Compound & Symmetry & Case & Functional & Remark & Result \\
\hline
α-cristobalite SiO2(101) surface with 4.9 single silanol groups per nm² & - & surface O atom (bonded to Si, and to Sn of the adsorbate; 0.4 Å below the adsorbate-free surface's top heavy atom) beside the adsorbed product of the step O-Sn(NMe2)3* + H → O-Sn(NMe2)2(NMeCH2)* + H2 (earlier: Sn(NMe2)4 binds at O-H and loses NMe2 as HNMe2), θ = 0.61 nm⁻² & HSE06 ΔSCF on r²SCAN+rVV10 geometries & its lab check passed, but had no case like this; the product may have lower forms & O 1s BE (vs. E_vac of the adsorbate-free surface, one-point calibration to experiment) 537.04 eV; O 1s CLS relative to the substrate component -0.91 eV \\
gaseous SiMeF3 & - & name: trifluoro(methyl)silane & ωB97M-V//ωB97X-D3(BJ) & not checked against measurements & ionization energy without geometry relaxation 13.10 eV; adiabatic ionization energy 11.70 eV \\
thermal ALD of TiAl on Al-terminated γ-TiAl(110) from Ti(N(CH3)2)3Cp, then AlCl3, then H2 & - & doses: 10 Pa for 2 s then 100 Pa for 10 s then 100 Pa for 10 s, with 5 s purges & a mean-field microkinetic model on rev-vdW-DF2 (worse than guessing on published processes) & this model missed its lab check; the model has no sink for the precursor's carbon, so any that stays limits growth; saturation is unsure, as dense layers rebuild the surface; no growth of TiAl, with solid TiC favoured; that may be false, as this functional puts deposition too far uphill; not yet steady & net growth per cycle (GPC) of Al at 200 °C -0.0053 atoms/nm²; net growth per cycle (GPC) of Ti at 200 °C -0.0064 atoms/nm² \\
Zn2SiO4 (amorphous) & - & reaction Si-O + H2O → Si-OH + H-O of one molecule with one Si-O bond, breaking one 1.59 Å bond picked to give a low-energy product, where the target Si has 4 bonds to O and the outgoing O has 1 to Si and 1 to Zn, meeting at 145° & r²SCAN+rVV10 & this method missed its lab check on reaction energies; a learned potential made the glass; other bonds change too; the search is unsure in glasses with a metal; the molecule splits at another bond first & product-state energy with the free molecule plus empty glass as the zero of energy (negative = more stable) -2.10 eV \\
BaPdSn3 & I4mm & r2SCAN-relaxed structure & r²SCAN + spin-orbit coupling & - & specific Sharvin conductance, (001) plane 0.295 ×10¹⁵ S/m²; specific Sharvin conductance, (100) plane 0.387 ×10¹⁵ S/m²; specific Sharvin conductance, (110) plane 0.380 ×10¹⁵ S/m²; specific Sharvin conductance, (101) plane 0.383 ×10¹⁵ S/m²; specific Sharvin conductance, (111) plane 0.378 ×10¹⁵ S/m² \\
otherwise H-covered Si(001)-2×1 & - & reaction Ga(CH3)3(g) → Ga(CH3)2* + CH3* (dissociative adsorption; Ga(CH3)2 goes to the Ge atom and CH3 to the Si atom) at neighbouring atoms of two dimers in one row (bare Si and bare Ge), 2.36 nm² cell & rev-vdW-DF2//r²SCAN+rVV10 & not checked against measurements & precursor-state adsorption energy before reaction (negative = bound) -0.88 eV; overall reaction energy, from the separated reactants to the product -2.78 eV \\
aqueous-phase oxidation of Ge(SiH3)2(OH)-SiH3 (a model cluster for SiGe) with H2O2 at the Ge-Si bond & - & 3 additional explicit water molecules, 1 M etchant, stepwise oxidation & PBE0-D3(BJ)/SMD//B3LYP-D4 & this method missed its lab check; ωB97M-V's barriers for Ge and SiGe are far above those from measured etch rates & effective activation Gibbs energy at 25 °C (maximum rise above the lowest preceding minimum, reactants included) 98.5 kJ mol⁻¹; common logarithm of the transition-state theory (TST) rate per bond per second in 1 molar etchant at 25 °C -4.5 \\
adsorbed Rh(C2H4)Cl2 on Rh(111) & - & - & optB88-vdW//rev-vdW-DF2 & the same calculation in rev-vdW-DF2 missed its lab check & ΔE_form (ref. Rh(s), CH4(g), HCl(g), H2(g)) -0.28 eV \\
gas-phase dissociation InMe(iPr)⁺ → In(iPr)⁺ + CH3 & - & - & ωB97M-V//ωB97X-D3(BJ) & not checked against measurements & 0 K dissociation energy 2.12 eV \\
N_O + F near the interface of amorphous Al2O3 on amorphous InGaZnO4 & - & 0.2 Å into the a-InGaZnO4 from interface 1 & hybrid DFT (HSE06) & one site in one model; includes a wider rearrangement of the stack; its depth differs with its charge; not checked against measurements & passivation energy with respect to molecular F2 for EF at midgap of amorphous InGaZnO4 (exothermic < 0) -4.44 eV; defect passivation energy using HF precursor, 1/2 H2 released, mid-gap Fermi level of amorphous InGaZnO4 (negative = energy released) -1.54 eV \\
TiN (100), bare & - & reaction Mo(NtBu)2(NMe2)2 → Mo(NtBu)2(NMe2)* + NMe2* (Mo(NtBu)2(NMe2)2 = bis(tert-butylimido)bis(dimethylamido)molybdenum) at a full inhibitor layer of acetylacetone (enol) (bound by Hacac → C5H7O2* + ½ H2; 3.4 per nm²), surface cell area 1.78 nm², p = 10 Pa & transition-state theory on rev-vdW-DF2//r²SCAN+rVV10 & not checked against measurements; from a constrained structure, not a true saddle; its electronic state is in doubt; with estimated vibrations & Arrhenius activation energy at 250 °C, relative to the adsorbed state 4.30 eV; log10(k/s⁻¹) from the adsorbed state at 250 °C -32.9 \\
freestanding (201)-oriented antipolar Pbca HfO2 thin film with a thickness of 5 cation layers & - & clean slab, indexed to a 10.0 × 5.2 × 5.0 Å bulk cell & r²SCAN+rVV10 & not checked against measurements; it may have no barrier to the lower form; only metastable & average bond distance in metal layer 1 counting from the face with the higher vacuum energy 2.071 angstrom; average bond distance in metal layer 2 counting from the face with the higher vacuum energy 2.128 angstrom; average bond distance in metal layer 3 counting from the face with the higher vacuum energy 2.148 angstrom; average bond distance in metal layer 4 counting from the face with the higher vacuum energy 2.135 angstrom; average bond distance in metal layer 5 counting from the face with the higher vacuum energy 2.055 angstrom \\
thermal (plasma-free) ALD of Ru on Ru(10-15), Ru(dmbd)(CO)3 + HCOOH chemistry & - & doses: 10 Pa for 2 s then 100 Pa for 10 s, with 5 s purges, dmbd: 2,3-dimethylbutadiene & a mean-field microkinetic model on rev-vdW-DF2 (worse than guessing on published processes) & this model missed its lab check; every site acts as a step edge in the model; the model has no sink for the precursor's carbon, so any that stays limits growth; the precursor may go on decomposing, so the real window may end far lower; the film may be impure & minimum temperature of the ALD window, scanned from 50 to 400 °C 225 °C \\
layered hexagonal (held flat) AlN with Sc on 25% of the cation sites, with the dopants confined to every second basal plane & - & stress-free, Al36Sc12N48 cell & r²SCAN+rVV10 & - & unit-cell edge length a 3.400 angstrom; cell parameter c 4.250 angstrom \\
amorphous InGaZnO4 of low density (5.24 g/cm³) & - & Ga atom (neighbours O at 1.80, 1.82 and 1.90 Å; nearest metal Ga at 2.95 Å; 1.76 Å from the defect) with the most spin in its sphere at an O vacancy (charge +1; the missing O was bonded to 2 Ga and 1 Zn; nearest metals Ga at 1.8 Å, Ga at 1.8 Å, Zn at 2.2 Å, Ga at 3.2 Å and In at 3.4 Å) & DFT (r2SCAN) & a learned potential made the glass; this form is never the stable one in HSE06 & s-channel spin population in the atom's projector augmented-wave sphere 0.045 electrons; np↑ − np↓ within the atomic PAW sphere 0.065 electrons; d spin density integrated over the atom's PAW sphere 0.015 electrons \\
the gas-phase reaction NiHF → Ni + HF & - & - & ωB97M(2)//PBE0-D3(BJ) & not checked against measurements & Δ‡H at 298 K (one step) 179.0 kJ mol⁻¹ \\